Simulation summary

Calculations on an Al atom (bonded to C and 2 Cl, and to O of the surface) of intact adsorbed AlMeCl2 on am-Al$_2$O$_3$ with a surface OH concentration of 7.2 per nm² (surface concentration Γ = 0.90 nm⁻²) with PBEsol ΔSCF on r²SCAN+rVV10 geometries (remark: its lab check passed, but had no case like this; one small patch, and a learned potential made the glass; the surface is metastable, as it has a lower form) yield an Al 2p3/2 chemical shift referenced to the substrate's own Al 2p3/2 line of 0.42 eV.